{"formula": "gaseous ScH2⁺", "case": "singlet, cation of: scandium dihydride", "xc": "ωB97M-V//ωB97X-D3(BJ)", "remark": "a ground state's spin is unsure", "singlet-to-triplet electronic energy change [eV]": 0.07}
{"formula": "first transition state (TS1) for HF2⁻ attack on Si(OH)3-OSi(OH)3 (a cluster representing SiO2) leading to Si–O bond rupture in water", "case": "4 further explicit waters, etchant at 1 mol/L, associative path; at this point: Si-F forms", "xc": "B3LYP-D4/C-PCM", "d(Si–O) for the bond to the leaving group [Å]": 1.631, "absolute value of the imaginary frequency [cm^-1]": 182, "interatomic distance r(Si-F) for the developing bond [Å]": 2.211, "bond angle between the attacking and departing groups [deg]": 85}
{"formula": "wurtzite AlN with Sc on 33.3% of the cation sites, with the dopants filling adjacent basal planes in turn", "case": "stress-free, Al32Sc16N48 cell, uniform polarization reversal through the layered hexagonal structure", "xc": "r²SCAN", "remark": "not checked against measurements", "transition-state energy for polarization switching, relative to the initial polar state [meV per formula unit]": 104.4, "energy difference between the reversed and initial states at fixed dopant positions [meV per formula unit]": -6.5}
{"formula": "dissociative electron ionisation of an isolated PtF4 molecule giving neutral PtF3, F⁺ and 2 outgoing electrons", "xc": "r²SCAN-D4//ωB97X-D3(BJ)", "remark": "not checked against measurements", "thermochemical threshold at 0 K [eV]": 21.09}
{"formula": "BN", "sg": "F-43m", "case": "slip by 1/6[11-2] on (111), in the glide set, with 2×10²⁰ free electrons per cm³", "xc": "r²SCAN", "magnitude of the slip displacement vector [Å]": 1.474}
{"formula": "aqueous species La(H2O)9³⁺", "case": "tricapped trigonal prismatic, singlet", "xc": "B3LYP-D4/C-PCM with no outer waters", "max. harmonic vib. freq. [cm^-1]": 3844}
{"formula": "amorphous Ta2O5 film surface with an areal OH density of 4.7/nm²", "case": "MoO2Cl2 adsorbed on a full inhibitor layer of (dimethylamino)trimethylsilane (bound by SiMe3(NMe2) + H* → SiC3H9* + C2H7N; 3.9 per nm²), 1.27 nm² surface unit cell", "xc": "transition-state theory on HSE06-D3(BJ)//r²SCAN+rVV10", "remark": "not checked against measurements; one patch of a glass that a learned potential made; the slab has a lower form; with estimated vibrations", "common logarithm of k_des in s⁻¹ for the molecularly adsorbed species leaving intact at 250 °C": 12.5}
{"formula": "amorphous InGaZnO4", "case": "O atom (bonded to 1 In, 1 Ga and 1 Zn; 3.23 Å from the defect) at interstitial H (charge +1; as a hydroxyl; nearest metals Ga at 2.5 Å, Zn at 2.5 Å, Zn at 2.7 Å, Ga at 2.8 Å and Ga at 3.0 Å)", "xc": "HSE06 on r²SCAN geometries", "remark": "such values missed their lab check; a learned potential made the glass; includes a lasting rearrangement of the glass", "C_Q(¹⁷O) [MHz]": -3.46}